Simulation summary

Crystal  Method  Result
oxygen on Be(0001) at +1% strain  r2SCAN (our DFT code, free layers: 2, k points: 12, layers: 4)  Ead of O at 1/4 ML coverage -4.08 eV; E_ads(O) from 1/4 to 1/2 ML -4.11 eV
Li hopping along Si¹⁺-Si¹⁺-O at a Si(110)/SiO2 interface, model H (entry 5: Si-Si 2.29 Å, Si-O-Si 114°)  PET-MAD (a learned potential)  ΔE of the hop -1.88 eV; diffusion barrier 0.693 eV
O* on the Os(0001)-supported Zn monolayer  PET-MAD (a learned potential)  Ead of O at 1/4 ML coverage -3.19 eV; E_ads(O) from 1/4 to 1/2 ML -2.92 eV; O adsorption energy (θ = 1/2 → 1 ML) -0.643 eV; perpendicular O–substrate stretch at θ = 1/4 ML 385 1/cm
(31-40) ruthenium grain boundary with the atom at its small-volume site removed  PET-MAD (a learned potential)  grain boundary segregation energy per defect -1.38 eV; grain boundary energy 1.89 J m⁻²; excess free volume 0.319 Å
Al_Si at the a-Zr0.50Si0.50/Si contact (sample 1, plane 1, site 1, neighbours: 1 Zr, 4 Si)  PET-MAD (a learned potential, unrelaxed)  impurity segregation energy from the bulk -0.549 eV
W Σ5(310) GB with interstitial B (site 1) in a 3× supercell  PET-MAD (a learned potential)  grain boundary segregation energy per defect -4.01 eV; excess free volume 0.387 Å
Cu Σ5(100) twist GB containing a vacancy at the compressed site  PET-MAD (a learned potential)  grain boundary segregation energy per defect -0.0753 eV; grain boundary energy 1.38 J m⁻²; excess free volume 0.504 Å
a Σ13(510) grain boundary in Cu, second form, with S in hole 2  r2SCAN (our DFT code, on a learned potential's structure, mesh ang: 32)  grain boundary segregation energy per defect -1.05 eV; grain boundary energy 0.547 J m⁻²
O on Cr(110) under +3% strain  PET-MAD (a learned potential)  Ead of O at 1/4 ML coverage -5.63 eV; E_ads(O) from 1/4 to 1/2 ML -4.88 eV; O adsorption energy (θ = 1/2 → 1 ML) -4.16 eV; perpendicular O–substrate stretch at θ = 1/4 ML 507 1/cm
Pb migration along Si³⁺-O-Si⁴⁺ at the Si(110)/SiO2 interface under -0.1% strain (model A, across site 18, Si-O-Si angle 143°)  r2SCAN (VASP, relaxed, arrangements: 3)  formation energy with respect to the atom in crystalline silicon 1.91 eV; ΔE of the hop -0.00540 eV
gallium dopant replacing silicon at site 1 of atomic plane 2 (coordinated by 4 Si) at the interface between silicon and amorphous Ti0.33Si0.67, sample 2  HSE06 + spin-orbit coupling  impurity segregation energy from the bulk -0.438 eV; n-SBH change 0.124 eV
a Σ5(210) grain boundary in Rh with S in hole 1 and S for its roomy atom  PET-MAD (a learned potential)  grain boundary segregation energy per defect -1.79 eV; excess free volume 2.77 Å